crystal & symmetry & method & result \\
\hline
MnNi₂CuN & P4/mmm, tetragonal & r²SCAN & total magnetic moment per atom 0.00 Bohr magnetons per atom \\
Hf₃MnRu₄ & P4/mmm, tetragonal & r²SCAN & N(E_F) including spin-orbit coupling 0.44 per eV per atom; cohesive energy per atom with spin-orbit coupling (SOC) 6.37 eV per atom \\
FeGaCl₆ & Cm, monoclinic & r2SCAN+U+rVV10 & energy above the hull (EAH) 56 meV atom⁻¹; theoretical density 2.46 g cm⁻³ \\
Ag₃SbSe₂S₂ & C2, monoclinic & r2SCAN+rVV10 & C46 -0.4 GPa \\